Formula  Space group  Functional  Remark  Relative total energy (P6/mmm phase taken as zero) [meV atom⁻¹]
TiCu2  #63  EAM (force field)  doubtful: it relaxed to a cell whose proportions differ from the given one's by over 8%  -11.13